Calculated properties

According to r2SCAN + spin-orbit coupling, CaFe2P2 (I4/mmm) has a Fe orbital magnetic moment (spin quantization axis along [1 −1 0]) of 0.050 μB and a local orbital moment on Fe for spin quantisation along the c axis of 0.040 μB.
At the r2SCAN level, La4NiCu3 (Pmm2, no. 25) shows an ωp of 3.01 eV, a root-mean-square Fermi velocity of 3.45 ×10⁵ m/s, a ρλ of 20.4 ×10⁻¹⁶ Ω m², a minimum plasma energy ħω_p of 2.14 eV, a highest plasma frequency ωp in any direction of 3.58 eV and a product of bulk resistivity and mean free path (ρ0λ) along the optimal axis of 14.3 ×10⁻¹⁶ Ω m².
At the r2SCAN with HSE06 band edges level, europium incorporated on the strontium sublattice in Sr2ZnN2 (I4/mmm, no. 139) (at the allowed chemical potentials that minimize its formation energy) (remark: further charges may be stable) shows a formation energy (EF = Eg/2) of 0.03 eV.
According to r2SCAN, a neutral iron monovacancy in Fe5Al8 (I-43m, no. 217) (12e (0.36, 0, 0), Fe-rich environment) (remark: ends as Al on Fe's site beside a vacancy of Al) has a defect formation energy of 0.6 eV.
According to r2SCAN, Sr2IrZn2 (C2/m) has a principal component of the electric field gradient at the iridium site of 13.2 ×10²¹ V/m², a η of the EFG at Ir of 0.65, an abs(CQ) for Ir of 260 MHz and a highest-frequency Ir NQR line of 139 MHz.
According to r2SCAN + spin-orbit coupling, Nb3Fe8Rh (P3m1, no. 156) has a magnetic anisotropy energy density of -0.79 MJ/m³ and an E_MAE of -0.098 meV per magnetic atom.
According to r2SCAN + spin-orbit coupling, FeRuP (P4/nmm, no. 129) has a local orbital moment on Fe for spin quantisation along the c axis of 0.040 μB, a local orbital moment on Ru for spin quantisation along the c axis of 0.013 μB, a local orbital moment on P for spin quantisation along the c axis of -0.002 μB, a μ_orb of Fe (spins ∥ a) of 0.037 μB, a μ_orb of Ru (spins ∥ a) of 0.019 μB and a μ_orb of P (spins ∥ a) of 0.001 μB.
According to r2SCAN+rVV10, CdSe (P63mc, no. 186) has a Cd RMS displacement per axis at 298 K of 0.154 Å and a Se RMS displacement per axis at 298 K of 0.136 Å.
At the r2SCAN with HSE06 band edges level, manganese incorporated on the zinc sublattice in ZnO (remark: this method failed its lab check on such levels) shows an ε(3+/2+) − Ev of 0.28 eV, an ε(2+/+) − Ev of 0.73 eV, an Ec − ε(2+/+) of 1.80 eV, an ε(+/0) − Ev of 1.47 eV and an Ec − ε(+/0) of 1.06 eV.
According to r2SCAN+rVV10, CdS (P63mc, no. 186) has a square root of the c-axis mean-square displacement (MSD) of Cd at 298 K of 0.144 Å, a square root of the c-axis mean-square displacement (MSD) of S at 298 K of 0.128 Å and an rms vibrational amplitude of sulfur in a direction perpendicular to c at 298 K of 0.124 Å.
According to r2SCAN+rVV10 with HSE06 band edges, Gd on Zr's site in ZrNBr (R-3m) (in the growth that favours it most) has a defect formation energy at the valence band maximum (q = +1) of 2.02 eV, a defect formation energy at the valence band maximum (q = 0) of 1.92 eV and a defect formation energy at the valence band maximum (q = -1) of 2.04 eV.
According to r2SCAN with HSE06 band edges, a tungsten monovacancy in triclinic La2W2O9 (2i site at (0.22, 0.94, 0.27), under the growth conditions most favorable for the defect) has a formation energy (EF = Eg/2) of 5.78 eV.
At the r2SCAN+rVV10 level, CrSbS3 (Pnma, no. 62) shows a magnetic ordering (Curie) temperature of 73 K, a spin-wave stiffness of 24 meV Å² and an exchange stiffness constant Aex of 0.28 pJ/m.
According to DD-RSH-CAM, chlorine incorporated on the oxygen sublattice in Ba3Sb2O (Pbam, no. 55) (remark: further charges may be stable) has an ε(+/0) − Ev of 0.94 eV and an Ec − ε(+/0) of 0.18 eV.
According to r2SCAN+rVV10 with HSE06 band edges, niobium incorporated on the titanium sublattice in α-TiNBr (remark: further charges may be stable) has an ε(+/0) − Ev of 1.59 eV.
According to r2SCAN with HSE06 band edges, potassium incorporated on the barium sublattice in Ba2BN2F (Pnma, no. 62) (4c position, (x, y, z) = (0.18, 0.25, 0.51), growth chemical potentials minimizing the defect's E_form) (remark: further charges may be stable) has a formation energy (EF = Eg/2) of 0.87 eV.